Computed values

Crystal	Symmetry	Case	Functional	Remark	Result
Ru(0001) surface covered by a quarter monolayer of oxygen on hcp sites in a (2×2) pattern	-	reaction Hf(NMe2)4 → C8H23HfN4* + H* (by C-H scission, on the surface's metal atoms; Hf(NMe2)4 = tetrakis(dimethylamido)hafnium), A = 1.01 nm², P = 10 Pa	transition-state theory on optB88-vdW//r2SCAN+rVV10	r2SCAN+rVV10 missed its lab check on sticking probabilities; assumes that the H is carried off; crowded by its periodic images; with estimated vibrations	log10 of the net rate per site in s⁻¹ at 150 °C, ignoring competing reactions 4.1; log10 of the net rate per site in s⁻¹ at 250 °C, ignoring competing reactions 4.1; log10 of the net rate per site in s⁻¹ at 350 °C, ignoring competing reactions 4.0; log10 of the net rate per site in s⁻¹ at 450 °C, ignoring competing reactions 4.0
alpha-quartz silica	-	substitutional scandium impurity at the silicon site (Sc_Si), total magnetization (μB): 1 for q = 0, 0 for q = -1	HISS	such values missed their lab check	0 K emission peak width (FWHM) for capture of a CBM electron by the 0 charge state 0.72 eV
amorphous silicon nitride with 20 at.% incorporated H (SiN:H, simulated as Si44N62H26)	-	one NH3 molecule	transition-state theory on PBE0-D3(BJ) on r2SCAN+rVV10 geometries	not checked against measurements; the glass is a bond-switching model; may hold only below about 10^0 Pa; for the intact gas, which may also react with the glass; uncertain by an order of magnitude or more; a real film may be far more permeable; in some cells a lower path may be missing	log10 permeability in mol/(m s Pa) at 25 °C (dilute-gas limit, median of 5 cells) -44.6
IGZO (InGaZnO4)	P2/m, No. 10	gallium–lithium defect pair (Ga_Zn–Li_Zn), Ga and Zn ordered in rows, charge 0, atom: Li with 5 O at 1.93 to 2.46 Å, part of the defect	r2SCAN meta-GGA	-	Li Bader charge q (ground state) 0.86 e
freestanding (100)-oriented monoclinic Hf0.5Zr0.5O2 (P21/c) thin film with a thickness of 6 cation layers	-	hafnium and zirconium occupying alternate planes, 1 H2O added to each face of the 27 Å² cell	r2SCAN on r2SCAN+rVV10 geometries	the same calculation in r2SCAN+rVV10 missed its lab check	surface energy σ (mean of both faces, relative to the crystal and free H2O at 0 K) 0.8 J m-2; energy of adsorption on the initially bare film, per H2O (negative when energetically favoured) -1.837 eV
breakdown of HCOOH* into HCO* and OH* on an Mo(110) surface carrying a preadsorbed F layer of 7.1 atoms per nm²	-	supercell area of 1.12 nm²	optB88-vdW//rev-vdW-DF2	the same calculation in rev-vdW-DF2 missed its lab check on clean surfaces' barriers; the barrier may be too high, as the path starts above the reactants' lowest state; the layer rearranges into a higher form than its reference, and a lower one may exist; any barrier to entering the layer is left out	transition-state energy relative to the gas-phase reactant -0.89 eV
CCHCHCCHO(ads) on Ir(111)	-	-	optB88-vdW//rev-vdW-DF2	the same calculation in rev-vdW-DF2 missed its lab check	reaction energy to form it from the gases CH4, H2O and H2 5.35 eV
Rb + La system (two neutral atoms in free space)	-	lowest state found, positive when the dipole vector (− to +) points toward La	scalar-relativistic r2SCAN	-	dipole moment with the atoms 0.8 Å apart 0.55 D; dipole moment with the atoms 0.9 Å apart 0.77 D; dipole moment with the atoms 1 Å apart 1.84 D; dipole moment with the atoms 1.1 Å apart 2.37 D; dipole moment with the atoms 1.2 Å apart 3.25 D; dipole moment with the atoms 1.3 Å apart 1.56 D
Ba + Re system (two neutral atoms in free space)	-	lowest electronic state found, interaction energy divided by the bare nuclear Coulomb repulsion	scalar-relativistic r2SCAN	not checked against measurements; lacks spin-orbit coupling, which matters here	screening function at an interatomic distance of 1.2 Å 0.00259; screening function at an interatomic distance of 1.3 Å 0.00180; screening function at an interatomic distance of 1.4 Å 0.00124; screening function at an interatomic distance of 1.5 Å 0.000827; screening function at an interatomic distance of 1.6 Å 0.000537; screening function at an interatomic distance of 1.8 Å 0.000197
an O vacancy in amorphous Ga-Zn oxide (Ga:Zn = 1:5)	-	150-atom sample no. 2	HISS + transition-state theory with r2SCAN prefactors	a learned potential made the glass; not checked against measurements	effective activation energy of defect diffusion, charge state +2, 100 to 400 °C 1.85 eV; Arrhenius pre-exponential of the diffusivity as log10(D0 in cm²/s), q = +2, T = 100–400 °C -1.0
the reaction Rh(C2H4)2(acac)* + H* → Rh(C2H4)2* + Hacac* on Rh(211)	-	Hacac: acetylacetone (enol), acac: acetylacetonate	harmonic transition-state theory on optB88-vdW//rev-vdW-DF2	the same calculation in rev-vdW-DF2 missed its lab check on barriers; a pose with a barely broken bond is lower; only an estimate, as no saddle converged	log10 of the reverse rate constant in s⁻¹ at 300 °C, per site at unit coverages -7.0
Br/Si(100)-(2×1) (two Br per dimer, one on each atom)	-	one impact of a neutral 50 eV Ar atom, incident at 75° from the normal, on a line that passes 1.68 Å from Br 2.1 Å above the top and 0.29 Å from Br 2.1 Å above the top, slab at 0 K, at the moment of the greatest force on the projectile	PBEsol on r2SCAN geometries	not checked against measurements; one trajectory, not a mean	relative potential energy (reference: substrate at rest, projectile far from the surface) 4.20 eV
Ca + Hg system (two neutral atoms in free space)	-	energies in the center-of-mass system, collision at zero impact parameter, lowest state found	scalar-relativistic r2SCAN	not checked against measurements	r_min at 1000 eV 0.638 Å; r_min at 3000 eV 0.4498 Å
Pd5InSe	P4/mmm, No. 123	r²SCAN geometry	HSE06 hybrid DFT	-	product of bulk resistivity and electron mean free path for current along a, with constant mean free path 21.5 ×10⁻¹⁶ Ω m²; resistivity–mean free path product for transport along c, constant-λ approximation 23.5 ×10⁻¹⁶ Ω m²; ρ×λ figure of merit (constant mean free path, from the isotropic average of the conductivity tensor) 22.1 ×10⁻¹⁶ Ω m²
bare C54-phase TiSi2(001)	-	tricarbonyl(trimethylenemethane)ruthenium adsorbed on a full inhibitor layer of acetic acid (bound by AcOH → C2H3O2* + H*; 3.2 per nm²), less one molecule per cell,, A = 1.57 nm², P = 10 Pa	transition-state theory on rev-vdW-DF2//r2SCAN+rVV10	not checked against measurements; its electronic state is in doubt; the slab has a lower form; with estimated vibrations	log10 of the equilibrium fractional coverage of the molecular (non-dissociated) precursor state at 250 °C, ignoring its reactions -10.5
rhodium aluminide (RhAl)	Pm-3m, No. 221	freestanding 0.48-nm-diameter nanowire oriented along the [100] direction, 4 atoms per unit cell, composition Al2Rh2	PBEsol on rescaled r2SCAN geometries	-	N(EF) 0.643 states/(eV atom)
tetragonal (P42/nmc) ZrO2 doped with 6.25 at.% Ce (cation basis)	-	cell and ions relaxed to zero stress, single Zr30Ce2O64 SQS cell	r2SCAN+rVV10	-	pseudocubic lattice parameter, shortest axis 5.103 Å; intermediate axis length of the pseudocubic unit cell 5.106 Å; longest edge of the pseudocubic cell 5.216 Å
gas-phase DEA reaction SiCl(NH2) + e⁻ → Si(NH2)⁻ + Cl	-	-	r2SCAN-D4//ωB97X-D3(BJ)	not checked against measurements; a ground state's spin is unsure	thermochemical threshold Eth(0 K) 4.30 eV
process NH3 + Si(OH)3(SiH3) → Si(OH)3(NH2) + SiH4 in the aqueous phase	-	1 M undissociated species in pure water, implicit solvent only	ωB97M-V/C-PCM//B3LYP-D4	checked against only a few measurements	ΔG_rxn at 25 °C -83.6 kJ mol⁻¹
amorphous form of AlF3	-	ligand transfer F* + HCl → Cl* + HF, which hands Cl to a top Al atom (originally bonded to 5 F), 1.39 nm² supercell	rev-vdW-DF2//r2SCAN+rVV10	not checked against measurements; one site of one small amorphous model	adsorption energy before reaction (negative if bound) -0.70 eV; ΔE_rxn (separated reactants → separated products) 0.33 eV; reaction energy with products still adsorbed, relative to the separated reactants 0.14 eV; desorption energy of the gaseous reaction product 0.19 eV
a-In–Ga–Zn–O with cation ratio In:Ga:Zn = 1:3:6	-	O atom (bonded to 1 Ga and 3 Zn; 3.02 Å from the defect) at an O vacancy (charge +2; the missing O was bonded to 2 Ga and 2 Zn; nearest metals Zn at 2.4 Å, Ga at 2.4 Å, Zn at 2.5 Å, Ga at 3.0 Å and Zn at 3.1 Å)	r2SCAN meta-GGA	not checked against measurements; a learned potential made the glass; without the cell's charged background, about 0.2 eV higher per unit of positive charge; with the core hole its sign may differ	initial-state O 1s core-level binding energy shift relative to the O average in the defect-free film -0.05 eV; initial-state O 1s core-level binding energy shift relative to the same atom in the defect-free structure -0.22 eV
the transition state of the gas-phase silylation SiH2Cl2 + SiH2Cl2 → SiH2ClSiHCl2 + HCl	-	singlet path	ωB97X-D3(BJ)	-	length of the breaking Si–Cl bond 2.50 Å; bond order (Mayer) of the Si–Cl bond undergoing cleavage 0.53; length of the breaking H–Si bond 1.78 Å; bond order (Mayer) of the H–Si bond undergoing cleavage 0.32; forming Si–Si bond length 2.59 Å; Mayer bond order of the forming Si-Si bond 0.50
an O vacancy near the interface of amorphous Al2O3 on amorphous SiO2	-	3.0 Å into the amorphous SiO2 from interface 2, at a site bonded to 2 Si	HISS	one site in one model; shallow levels aren't counted	equilibrium charge state for EF = E_VBM of a-Al2O3 2 e; charge state of lowest formation energy at the conduction band minimum of amorphous Al2O3 0.00 e
a-SiOCN containing 11 at.% H (Si40O40N18C10H14 cell)	-	one Xe atom, lowest-energy site in one cell, centered 2.82 Å from the nearest atom of the pristine glass, shortest contact Xe–H 2.84 Å	rev-vdW-DF2 on r2SCAN+rVV10 geometries	not checked against measurements; the glass is a bond-switching model	ΔE_sol (free gas → dissolved state, negative if exothermic) -0.14 eV
HfO2:Ba (6.25 cat%) in the monoclinic P21/c phase with compensating V_O on 3.12% of sites	-	lattice-matched to the polar phase's (001) plane under 0% biaxial strain, own minimum-energy orientation, cation disorder from a single Hf30Ba2O62 SQS	r2SCAN+rVV10	-	mass density ρ 9.798 g/cm3; effective frequency of the polar lattice vibrations 321 cm-1
a-In–Ga–Zn–O with cation ratio In:Ga:Zn = 2:1:2	-	Zn atom (neighbours O at 1.95, 2.00, 2.00 and 2.02 Å; nearest metal In at 3.08 Å), pristine structure from quench run 3	r2SCAN ΔSCF	not checked against measurements; a learned potential made the glass	core-electron binding energy shift ΔCEBE of Zn 2p from the Zn mean in the defect-free film 0.20 eV
α-alumina	-	silicon–hydrogen defect pair (Si_Al–H_i), charge +1, spin 1/2, about C1 symmetry, nucleus: O with 1 Si at 1.84 Å, 3 Al at 1.91 to 2.01 Å and 1 H at 2.06 Å, 2.06 Å from the atom with the most spin	HSE06 hybrid DFT	this charge is never the stable one; the sign means little, as η is near 1	CQ(¹⁷O) 2.97 MHz; asymmetry parameter of the electric-field-gradient (EFG) tensor 0.92
acetylacetone (enol) adsorbed on a free sheet of graphene	-	coverage 0.77 per nm², intact	r2SCAN+rVV10	-	surface preparation energy (distortion to the adsorption geometry) 0.00 eV; adsorbate deformation energy 0.00 eV; E_int between the deformed adsorbate and surface -0.55 eV; E_ads,nl (nonlocal dispersion part of the adsorption energy) -0.35 eV
gas-phase dissociative electron attachment e⁻ + SnEt → Sn⁻ + C2H5	-	-	PBE0-D3(BJ)//ωB97X-D3(BJ)	not checked against measurements	thermochemical threshold Eth(0 K) 0.75 eV
a-HfO2 (6.7 OH/nm²)	-	F atom (bonded to 2 Hf of the surface) of reacted XeF2 (split into Xe (with no bond to the surface) and 2 × F (on Hf)), adsorption density 0.84 nm⁻²	r2SCAN+rVV10	one small patch, and a learned potential made the glass; other products may be lower	shortest F–Hf_surf bond distance 2.13 Å; longest F–Hf bond length to the surface 2.28 Å; height along the surface normal, measured from the adsorbate-free slab's topmost heavy atom -2.5 Å
gas-phase dissociation CF3CF2CHF2⁻ (much stretched) → C2F5 + CHF2⁻	-	parent molecule: 1,1,1,2,2,3,3-heptafluoropropane	ωB97M-V//ωB97X-D3(BJ)	not checked against measurements; the ion is at best metastable	ΔE_diss(0 K) 2.99 eV
V_O + H near the interface of a-Al2O3 on a-InGaZnO4	-	2.0 Å deep in a-Al2O3, measured from interface 1	TASK	one site in one model; a metastable level in HSE06; the passivant doesn't stay bonded at the defect; its depth differs with its charge; the same calculation in HSE06 missed its lab check	thermodynamic charge-state transition energy (+2/+1) measured from the valence band top of amorphous InGaZnO4 0.33 eV